Simulation summary

* CoTe₂ (cobalt ditelluride) (Pnnm): r²SCAN DOS within ~0.2 eV of E_F 0.893 states/eV per atom
* (11-20) Ti₃NbCN₃ surface (R3m), 7.6-Å-thick slab: PBEsol DOS within ~0.2 eV of E_F 0.498 states/eV per atom
* V2N3 (P-3m1), (10-10) surface, 7.2 Å film: PBEsol DOS within ~0.2 eV of E_F 0.378 states/eV per atom
* FeNi₂ (P2/m): PBEsol DOS within ~0.2 eV of E_F 0.904 states/eV per atom, spin polarization near the Fermi level -65.41 %, largest on-site spin moment 2.641 μ_B
* CoMnCTe (Pmn21): r²SCAN DOS within ~0.2 eV of E_F 0.431 states/eV per atom, spin polarization near the Fermi level -12.44 %, largest on-site spin moment 2.557 μ_B
* Nb2CS2 (R-3m), sheet, 2 layers: PBE DOS within ~0.2 eV of E_F 0.305 states/eV per atom
* IrGe, (001) thin film, roughly 9 Å in thickness, outermost Ge sites occupied by Si: PBEsol DOS within ~0.2 eV of E_F 0.337 states/eV per atom